{"formula": "BaLa2MnO5", "sg": "I4/mcm", "xc": "r2SCAN+U", "modulus of rigidity [GPa]": 52, "Young's modulus E [GPa]": 135}
{"formula": "InGaAlBiSb2", "sg": "P3m1", "xc": "r²SCAN", "magnetization M [μ_B/atom]": 0.00}
{"formula": "W4Re3CN2", "sg": "P3m1", "xc": "r²SCAN", "bulk elastic modulus [GPa]": 389}
{"formula": "ordered ZnSe0.5S0.5", "sg": "R3m", "case": "temperature: 300", "xc": "r²SCAN", "lattice thermal conductivity along the c axis at 300 K (BTE, r2SCAN) [W/mK]": 16.55}
{"formula": "Ti3InN(011) surface", "sg": "Cmcm", "xc": "r²SCAN", "workfunction [eV]": 3.86}
{"formula": "AgS", "sg": "F-43m", "xc": "G0W0@r2SCAN", "G0W0 electron inelastic mean free path at 5 eV [nm]": 2.8, "G0W0 hole lifetime at 2 eV [fs]": 1.4, "hole IMFP at 2 eV (G0W0) [nm]": 0.7}
{"formula": "HoNiC2", "sg": "Amm2", "xc": "r²SCAN", "e-ph-limited resistivity at 300 K, minimised over current direction [micro-ohm cm]": 40.07, "maximum-to-minimum directional resistivity ratio": 3.81, "r2SCAN electron-phonon resistivity at 77 K in the Ziman approximation [micro-ohm cm]": 11.52, "temperature coefficient of the phonon-limited resistivity at 300 K in r2SCAN [% per K]": 0.390, "Drude momentum relaxation time at T = 300 K calculated with r²SCAN [fs]": 6.3, "Drude plasma frequency calculated with r2SCAN [eV]": 3.27}
{"formula": "Ba6NiIn2", "sg": "P21/c", "xc": "r²SCAN", "average volume per atom [A^3/atom]": 46.5}
{"formula": "CsGaSb2", "sg": "Pna21", "xc": "HSE", "calculated band-gap energy [eV]": 1.72}
{"formula": "LiAl3P2S2(001) surface", "sg": "P-4m2", "xc": "r²SCAN", "ionization energy [eV]": 4.16}
{"formula": "La3Ru8B6", "sg": "Fmmm", "xc": "r2SCAN, with independent particles", "optical constant k of the film at 365 nm": 2.60, "365 nm refractive index (RI) of the film": 3.00}
{"formula": "GaGeSe(0001) surface", "sg": "P63mc", "xc": "r2SCAN+D4", "surface energy per unit area [J/m2]": 0.11}